Simulation summary

With hybrid DFT (HSE06), we obtain for Ba2SiN2Cl2 (space group C2/m, No. 12) (at a pressure of 2 GPa) a calculated band gap of 3.96 eV.
With PET-OMAD-S (machine-learned potential), we obtain for Al2PSb (space group R3m) (-0.5% biaxial strain in the (10-10) plane) (remark: without LO-TO splitting) a top zone-centre optical mode of 414 cm⁻¹.